DFT results

When the (11-20) surface of Ga2AlAs2Sb (P3m1) (6.3 Å film) is calculated with DFT (PBE), the ionization potential is 5.00 eV.
When MoTaSe4 (P-6m2, No. 187) is calculated with optB86b-vdW, the average DOS within approximately ±0.4 eV of the Fermi level is 0.363 states/eV per atom.
When a neutral vacant Br site (Va_Br) in ordered Na3OBr0.5Cl0.5 (Fm-3m, No. 225) (40-atom simulation cell, with respect to the elemental phases) is calculated with r2SCAN meta-GGA, the E_form is 4.53 eV.
We ran DFT (PBE) on antifluorite Na2O and found that its lattice parameter a is 5.594 Å, its crystal density is 2.352 g/cm³, its average nearest-neighbor distance is 2.422 Å and its average distance from Na to its 4 nearest neighbors is 2.422 Å. In experiments on it, a = 5.55 Å (fluorite, X-ray diffraction) and the density is 2.36 g/cm³.
When ordered GeS0.5Te0.5 (010) (Cm, No. 8) (16.1 Å thick film) is calculated with DFT (PBEsol), the ionization potential is 4.93 eV.
We ran HSE06@PBE on a sheet of GeC (P63/mmc, No. 194) (1 layer thick) and found that its ionization potential is 5.25 eV.
When Pb2GeSi3N8 (Pm) is calculated with DFT (PBE), the crystal density is 6.126 g/cm³, the average nearest-neighbor distance is 1.820 Å, the lattice parameter a is 8.083 Å, the b is 3.145 Å, the c lattice constant is 8.147 Å and the lattice parameter β (conventional cell) is 116.6 degrees.
When Hg incorporated on the Zn sublattice (Hg_Zn) in B2 ZnY (on 1 of 16 sublattice sites) is calculated with DFT (PBEsol), the lattice parameter a is 3.526 Å, the avg. dopant–NN distance (8 neighbors) is 3.113 Å and the volume change per atom is 1.260 %.
We ran DFT (PBE) on body-centered cubic Au and found that its lattice parameter a is 3.301 Å, its crystal density is 18.18 g/cm³, its average nearest-neighbor distance is 2.859 Å and its average distance from Au to its 8 nearest neighbors is 2.859 Å. In experiments on Au (fc cubic, Fm-3m), the density is 19.3 g/cm³ (293 K).
We ran DFT (PBE) on tetragonal GaAgS2 (110) (10.2 Å thick film) and found that its ionization potential is 5.95 eV.
When the (11-20) surface of GaAlP2 (P3m1) (11.5 Å film) is calculated with DFT-LDA, the average nearest-neighbor distance is 2.316 Å, the geometric slab thickness excluding atomic radii is 9.938 Å and the smallest interatomic separation is 2.274 Å.
When a sheet of SnGeO2 is calculated with BLYP, the calculated electronic band gap is 2.76 eV.